compound	space group	system	functional	remark	result
OCl2	I41/amd	at 0.5 GPa	HSE06+D3	-	volume per atom 23.4 Å³/atom
hexagonal Mo2Co3Si	P63/mmc, #194	-	r2SCAN meta-GGA	doubtful: two programs disagree under PBEsol	unit cell dimension c 7.342 Å